compound & space group & system & functional & remark & result \\
\hline
anatase (titanium dioxide) & - & substitutional Y impurity at the Ti site complexed with a substitutional Y impurity at the Ti site, charge -1, spin 1/2, about C1 symmetry, nucleus: Ti with 6 O at 1.80 to 2.25 Å, 2.25 Å from the atom with the most spin & r2SCAN on HSE06 geometries & in a test radical the isotropic part was over 25% off the all-electron value & ⁴⁷Ti isotropic hyperfine coupling constant 2.47 MHz; ⁴⁷Ti anisotropic hyperfine coupling b (A∥ = a + 2b) -0.11 MHz \\
sinoite (disilicon dinitride oxide) & - & substitutional Al impurity at the Si site complexed with a substitutional B impurity at the Si site, charge +1, spin 3/2, about C1 symmetry, nucleus: N with 1 B at 1.59 Å, 1 Si at 1.78 Å and 1 Al at 1.89 Å, with the most spin & DD-PBE0 on HSE06 geometries & - & isotropic part of the nitrogen-14 hyperfine tensor 10.2 MHz; dipolar hyperfine coupling T of ¹⁴N (A∥ = A$_{iso}$ + 2T) 13.3 MHz; ¹⁴N nuclear quadrupole coupling constant 4.77 MHz; Voronoi spin population of the atom 0.853 electrons \\
Pca2_1 Hf$_{0.5}$Zr$_{0.5}$O$_{2}$(001) ferroelectric capacitor with Si-terminated WSi$_{2}$(001) electrodes under short-circuit boundary conditions & - & 8 cation planes thick, ordered alloy, tetragonal WSi2 strained to fit the film, abrupt single-domain model, polarization counted from cubic fluorite & r2SCAN+rVV10 & not checked against measurements & out-of-plane electric field in the film (negative when opposite to the polarization) 5.2 MV/cm \\
SiH$_{3}$CH$_{3}$* → CH$_{3}$* + SiH$_{3}$* over NiSi(111) terminated by Ni and Si, iPr-amd precoverage 1.3 nm⁻² & - & 1.54 nm² cell, iPr-amd: N,N'-diisopropylacetamidinate & harmonic transition-state theory on RPBE//rev-vdW-DF2 & only an estimate, as no saddle converged & log10 of the reverse rate constant in s⁻¹ at 300 °C, per site at unit coverages -8.2; log10 of the reactive uptake coefficient at 300 °C, excluding site blocking by the layer -21.5 \\
α-cristobalite SiO$_{2}$(101) surface with 4.9 single silanol groups/nm² & - & reaction O-BH2* + H2O → O-BH(OH)* + H2 (co-reactant's ligand exchange; following O-H* + BH3 → O-BH2* + H2; the grafted B is bonded to one O of the surface), periodic cell with a 1.63 nm² cross section & RPBE//r2SCAN+rVV10 & not checked against measurements & adsorption energy E$_{ads}$ of the reactant (negative = exothermic) -0.47 eV; reaction energy from separated reactants to separated products -1.20 eV; net energy change from isolated reactants to isolated products at the most favorable site examined -1.28 eV; ΔE$_{rxn}$ from separated reactants to products still adsorbed on the surface -1.16 eV; desorption energy E$_{des}$ of the gaseous product -0.04 eV \\
uncovered ($\bar{1}$11) face of HfO$_{2}$ in the monoclinic phase & - & one impact of a neutral 25 eV Kr atom, normal incidence, aimed 0.1 Å from the highest Hf atom, on a line passing 1.69 Å from O at the top and 0.10 Å from Hf 0.9 Å below the top, slab at 0 K, depth measured below the host's highest atom, negative above it & r2SCAN molecular dynamics & the total energy wasn't well conserved; one trajectory, not a mean & ΔE$_{pot}$ at 58.7 fs 5.48 eV; ΔE$_{pot}$ at 76.7 fs 7.16 eV; ΔE$_{pot}$ at 94.4 fs 11.00 eV; ΔE$_{pot}$ at 112.7 fs 12.80 eV; ΔE$_{pot}$ at 155.2 fs 13.83 eV; ΔE$_{pot}$ at 615.7 fs 5.59 eV \\
HfZrO4 & Pc & Sb on Hf's site, net spin 1 μB at charge 0 and 0 μB at charge -1 & HSE06 & one charge is never the lowest (negative U); such values missed their lab check & emission linewidth at 0 K for electron capture by the 0 charge state 0.58 eV \\
bare amorphous Al$_{2}$O$_{3}$ & - & one impact of a neutral 50 eV Ar atom, impinging along the normal, 0.1 Å from the highest Al atom, its line 0.10 Å from an Al 0.5 Å down from the top and 1.69 Å from an O at the top, 0 K slab, depth counted downward from the host's highest atom, negative above it & r2SCAN molecular dynamics & one trajectory, not a mean; a learned potential made the glass & ΔE$_{pot}$ at 259 fs 15.75 eV \\
aqueous cleavage of the Si-C bond of SiF$_{3}$-C$_{2}$H$_{5}$ (a cluster model of a low-k film, as made or after a plasma) by F⁻ & - & associative alternative to the lowest reaction path identified, at 1 M etchant with 3 more explicit waters & r2SCAN-D4/SMD//B3LYP-D4 & this method missed its lab check & Δ‡G at 25 °C (greatest increase from the reactants or any preceding local minimum) 125.0 kJ/mol \\
bare Si(111), with adatoms and rest atoms (2×2) & - & C atom (bonded to H and 2 C; C-C 1.36 to 1.49 Å) of intact adsorbed aniline, adsorption density 0.65 nm⁻² & r2SCAN ΔSCF on r2SCAN+rVV10 geometries & the real surface's full reconstruction is left out & BE(C 1s) relative to E$_{vac}$ of the surface prior to adsorption (single-line experimental calibration) 288.35 eV \\
silicon vacancy at the molybdenum/silicon-terminated (110) face of MoSi$_{2}$ in the C11b structure & - & ideal, unreconstructed surface & PBEsol & the same calculation in r2SCAN missed its lab check on pure metals' adatoms; this ideal face wouldn't be stable in equilibrium & migration energy along [$\bar{1}$10] 0.64 eV; migration energy perpendicular to [$\bar{1}$10] 0.66 eV \\
InSb (F-43m) at a substitutional Sn doping level of 4.5×10²⁰ cm⁻³ (Sb-site dopant fraction x = 3.12%) & - & periodic impurity array (q = 0), undoped r2SCAN+rVV10 latt. params., w/o SOC & r2SCAN & the same calculation in HSE06 missed its lab check & calculated band-gap change ΔE$_{g}$ for jellium hole doping of the pure host to the same carrier concentration 0.004 eV; optical band gap widening (undoped host, same hole concentration, jellium background) 0.407 eV; m*$_{opt}$ (undoped host + jellium, same hole concentration) 0.377 m_e; unscreened plasma energy of the undoped host at the same hole concentration with a jellium background 1.28 eV \\
cubic Y2O3 & Ia-3 & Sc on Y's site, on the Y site with 6 O neighbours at a mean 2.28 Å, net spin 1 μB at charge +1 and 0 μB at charge 0 & DD-r2SCAN & the host also self-traps holes; from an extrapolated curve; such barriers missed their lab check, and real ones can be far lower & classical thermal barrier for hole capture from the 1D configuration-coordinate model, starting charge state 0 0.01 eV; Marcus barrier for valence-band hole capture by the 0 charge state 0.02 eV \\
Rh & Fm-3m & randomly placed Mo atoms on Rh sites, 2.9 per 100 lattice sites & PBEsol & - & density of states at the Fermi level 1.2 states/(eV atom) \\
a single W adatom on Cu(111) with Ni in a quarter of its top layer & - & - & r2SCAN+rVV10 & the added element's arrangement is assumed & d(ad–Ni), shortest, most stable site 2.19 Å; perpendicular height over the clean surface's highest atom, in the most favorable site 1.74 Å; Bader charge at the lowest-energy site 0.34 e; absolute Hirshfeld spin moment of the adatom at its most stable site 2.72 μ_B \\
amorphous In-Ga-Zn oxide (In:Ga:Zn = 10:1:1) & - & O atom (bonded to 3 In and 1 Ga at 1.85 to 2.38 Å), defect-free, quenched sample 5 & LAK on r2SCAN geometries & such values missed their lab check; a learned potential made the glass & ¹⁷O quadrupolar coupling constant C_Q -3.55 MHz \\
second transition state in the aqueous cleavage of the Si-O bond of Si(OH)3-OC(O)CH3 (a cluster model of deposited SiO2) by acid hydrolysis with H3O⁺ & - & 3 further explicit waters, etchant at 1 mol/L, associative path; at this point: Si-O breaks and H transfer & ωB97M-V/SMD//B3LYP-D4 & - & Wiberg bond order between the central Si and the leaving O 0.22; central Si atomic charge (IAO) 1.92 e; intrinsic atomic orbital (IAO) charge of the departing oxygen -0.57 e \\
a-InGaZnO (In:Ga:Zn = 3:1:2) & - & O atom (neighbours Zn at 1.95 Å (which has 4 O), Zn at 2.14 Å (4 O), In at 2.16 Å (5 O), In at 2.25 Å (5 O); 2.63 Å from the defect) at an O vacancy (charge 0; the missing O was bonded to 1 In and 3 Zn; nearest metals In at 1.7 Å, Zn at 2.0 Å, Zn at 2.3 Å, Zn at 2.5 Å and Zn at 3.4 Å), 1 eV smearing, energy calibration from the experimental ZnO peak position & r2SCAN with a full core hole & not checked against measurements; a learned potential made the glass; it may ionize in a larger cell & O K-edge absorption cross section at the 1st of 3 peaks 0.94 Mb; absolute height of the 2nd of 3 peaks in the oxygen K-edge absorption spectrum 0.76 Mb; oxygen K-edge X-ray absorption cross section at peak 3 of 3 0.59 Mb \\
Ru(0001) with no preadsorbed species & - & band of the Ru-C stretch of CH bonded to two C and Ru (mixed with the skeletal bend at CH bonded to two C and Ru; one mode per cell) at the reacting site before the step C5H5* → C5H4* + H* (earlier: Cp is adsorbed alone), lateral cell size 1.0 nm² & r2SCAN+rVV10 & not checked against measurements & integrated IR absorption intensity per cell, polarised along the surface normal 0.0 km/mol \\
gas-phase dissociative electron attachment e⁻ + YH(OiPr)2 → Y(OiPr)2⁻ + H & - & - & r2SCAN-D4//ωB97X-D3(BJ) & not checked against measurements & 0 K thermochemical threshold energy 2.14 eV \\
MgO (magnesium oxide) & - & substitutional B impurity at the Mg site complexed with a substitutional Sc impurity at the Mg site, charge -1, spin 1/2, about Cs symmetry, nucleus: B with 1 O at 1.37 Å, 2 Mg at 2.33 Å and 1 Sc at 2.38 Å, part of the defect and with the most spin & HSE06 & in a test radical the isotropic part was over 25% off the all-electron value & principal ¹¹B hyperfine coupling constant of smallest magnitude 207 MHz; boron-11 HFC principal value (second largest in magnitude) 212 MHz; boron-11 HFC principal value (largest in magnitude) 321 MHz; core-polarization contribution to the ¹¹B isotropic hyperfine coupling constant -42.2 MHz \\
amorphous Ga2O3 & - & O atom (bonded to 3 Ga; 2.55 Å from the defect) at an O vacancy (charge 0; the missing O was bonded to 4 Ga; nearest metals Ga at 2.0 Å, Ga at 2.1 Å, Ga at 2.3 Å, Ga at 2.3 Å and Ga at 3.1 Å) & LAK on r2SCAN geometries & such values missed their lab check; a learned potential made the glass & ¹⁷O quadrupolar coupling constant C_Q 4.18 MHz \\
F-43m phase of AlSb with Be-for-Al substitution at 6.25% of the Al positions (doping level 1.1×10²¹ cm⁻³) & - & periodic impurity array (q = 0), undoped r2SCAN+rVV10 latt. params., w/o SOC & HSE06 on r2SCAN geometries & this method missed its lab check & calculated energy gap change due to doping, between the band edges of host character -0.053 eV \\
monoclinic zirconia & - & substitutional Cl impurity at the O site complexed with a substitutional Ta impurity at the Zr site, charge -1, spin 1/2, on the O site with 3 Zr at a mean 2.09 Å, about C1 symmetry, nucleus: O with 2 Zr at 2.06 to 2.13 Å and 1 Ta at 2.09 Å, 2.09 Å from the atom with the most spin & r2SCAN on HSE06 geometries & this charge is never the stable one & Voronoi spin population of the atom 0.024 electrons \\
reaction of WOF$_{4}$ with HBr to form WOBrF$_{3}$ and HF in the gas phase & - & - & PW6B95-D3(BJ)//ωB97X-D3(BJ) & the same calculation in ωB97M-V missed its lab check on transition metals' reaction enthalpies & reaction enthalpy ΔH$_{r}$ (298 K) 23.6 kJ/mol \\
(010) facet of YF$_{3}$ & - & reaction YBr2* + F* → Y vacancy + YFBr2(g) at a top Y atom (originally bonded to 8 F), lateral cell area of 1.66 nm² & ωB97M-V//r2SCAN+rVV10 & not checked against measurements & etch product desorption energy 6.55 eV \\
adsorbed SiH on the Si-terminated (110) surface of Mo$_{3}$Si at a preadsorbed Si coverage of 14.8 atoms nm⁻² & - & simulation cell of 1.35 nm² in the surface plane & optB88-vdW//rev-vdW-DF2 & the same calculation in rev-vdW-DF2 missed its lab check on clean surfaces; an adsorbed state may be short-lived; the layer has a lower arrangement that the search missed & formation energy with SiH$_{4}$(g) and H$_{2}$(g) as reference states 0.19 eV; change in adsorption energy relative to the clean surface (positive = weaker binding) 0.74 eV \\
SiGe (F-43m) with V on 3.12% of the Si sites (7.3×10²⁰ cm⁻³) & - & ordered alloy, periodic array of neutral dopants, at the undoped r2SCAN lattice, no spin-orbit coupling & LAK on r2SCAN geometries & not checked against measurements & number of valence-band holes per acceptor 1 \\
the reaction Mo((CH3)3CN)2Cl2* → Mo(CH3C(CH2)(CH3)N)((CH3)3CN)Cl2* + H* on Mo(110) precovered with 11.4 O per nm² & - & 1.75 nm² cell & harmonic transition-state theory on optB88-vdW//rev-vdW-DF2 & the same calculation in rev-vdW-DF2 missed its lab check on clean surfaces' barriers; the layer has a lower arrangement that the search missed; the barrier may be too high, as the path starts above the reactants' lowest state; the layer rearranges into a higher form than its reference, and a lower one may exist; may be too fast, as any rise to the separated fragments isn't counted & log10 of the reactive uptake coefficient at 300 °C, excluding site blocking by the layer -4.9 \\
aqueous conversion of [Bi(C6H4O7)(H2O)3]⁻ (distorted pentagonal pyramidal, singlet, ligand bound by 1 alcohol O and 2 carboxyl O) to [Bi(C6H4O7)(H2O)2]⁻ (square pyramidal, singlet, ligand bound by 1 alcohol O and 2 carboxyl O) & - & balanced by liquid water; ligand, in any protonation state: citrate & ωB97M-V/SMD//B3LYP-D4 with no outer waters & not checked against measurements & standard Gibbs free energy change at 25 °C -8.2 kJ/mol \\
W (tungsten) & Pm$\bar{3}$n & substitutional Au dopant, lowest-energy inequivalent site & PBEsol on r2SCAN geometries & not checked against measurements & solution energy of Au relative to bulk Au 1.04 eV \\
Hf(N(CH$_{3}$)$_{2}$)4(NH$_{2}$)* → Hf(N(CH$_{3}$)$_{2}$)4* + NH$_{2}$* on Hf/N-terminated HfN(100) & - & - & optB88-vdW//rev-vdW-DF2 & this method puts whole depositions too far uphill & reaction energy for separately adsorbed reactants and products 0.62 eV \\